orthorhombic AlF3 (space group Cmcm)
functional: GW (G0W0 from r2SCAN)
computed band gap: 13.64 eV
experiment: AlF3 (R-3c): band gap 11.0 eV (approximate value)

orthorhombic C2H2AgClN2S2 (space group P212121)
functional: hybrid DFT (HSE06)
computed band gap: 3.51 eV

tetragonal CuFeAlO4 (space group P4122)
functional: r2SCAN+U
computed band gap: 0.83 eV

monoclinic RbSrRhO3 (space group C2/m)
functional: DFT (r2SCAN)
computed band gap: 0.00 eV

monoclinic MgCrF4 (space group C2/c)
functional: hybrid DFT (HSE06)
computed band gap: 4.54 eV

tetragonal Mg2CdZn2S5 (space group I-4m2)
functional: hybrid DFT (HSE06)
computed band gap: 3.38 eV

BaYAgS3 (space group Cmcm)
functional: hybrid DFT (HSE06)
computed band gap: 2.54 eV

monoclinic NaPaCl5 (space group C2/c)
functional: hybrid DFT (HSE06)
computed band gap: 3.32 eV

ScTa3Ru4 (space group Pmmm)
functional: DFT (r2SCAN)
computed band gap: 0.00 eV

orthorhombic LuCm3V4O16 (space group C222)
functional: DFT (r2SCAN)
computed band gap: 2.55 eV

hexagonal NaNbSeS (space group P63mc)
functional: hybrid DFT (HSE06)
computed band gap: 1.03 eV

cubic Tl3TeF (space group Pm-3m)
functional: hybrid DFT (HSE06)
computed band gap: 0.38 eV

orthorhombic LiMnVO4 (space group Cmcm)
functional: GW (G0W0 from r2SCAN)
computed band gap: 3.34 eV

triclinic C9H10BrNO4S (space group P-1)
functional: hybrid DFT (HSE06)
computed band gap: 4.73 eV

NaPuBe2H8 (space group P-3)
functional: hybrid DFT (HSE06)
computed band gap: 1.97 eV

orthorhombic RbBe2B2O4(BO3) (space group Pmn21)
functional: hybrid DFT (HSE06)
computed band gap: 6.66 eV

cubic LaH3 (space group Fm-3m)
functional: hybrid DFT (HSE06)
computed band gap: 0.26 eV
experiment: optical gap 1.87 eV

orthorhombic Pd2RhS4 (space group Imma)
functional: DFT (r2SCAN)
computed band gap: 0.00 eV

tetragonal K2MgB4N4H20 (space group I41/a)
functional: hybrid DFT (HSE06)
computed band gap: 6.33 eV

monoclinic Cu2NpSb2O4Se2 (space group C2/m)
functional: DFT (r2SCAN)
computed band gap: 0.14 eV

monoclinic Zr4Ir2In5 (space group P2/m)
functional: DFT (r2SCAN)
computed band gap: 0.00 eV

hexagonal Ac3MoO6Cl3 (space group P63/m)
functional: DFT (r2SCAN)
computed band gap: 2.75 eV

rhombohedral RbTl2VCl6 (space group R-3)
functional: hybrid DFT (HSE06)
computed band gap: 2.81 eV

KCeI4 (space group C2/m)
functional: hybrid DFT (HSE06)
computed band gap: 3.40 eV

orthorhombic ScPt2Sn (space group Pmmn)
functional: DFT (r2SCAN)
computed band gap: 0.00 eV

orthorhombic CuGaS2 (space group Pmn21)
functional: hybrid DFT (HSE06)
computed band gap: 0.72 eV
experiment: CuGaS2 (chalcopyrite, I-42d): band gap 2.4 eV (direct)

MgNb2Ru3 (space group P4/mmm)
functional: DFT (r2SCAN)
computed band gap: 0.00 eV

FrRb4F5 (space group C2/m)
functional: hybrid DFT (HSE06)
computed band gap: 7.15 eV

tetragonal CsGdTe4 (space group P4/nbm)
functional: hybrid DFT (HSE06)
computed band gap: 0.77 eV

Ba3NF3 (space group P21/m)
functional: DFT (r2SCAN)
computed band gap: 1.55 eV

Sr3Au8Al3 (space group C2/m)
functional: DFT (r2SCAN)
computed band gap: 0.00 eV

trigonal RbGaMo2O8 (space group P-3m1)
functional: hybrid DFT (HSE06)
computed band gap: 5.55 eV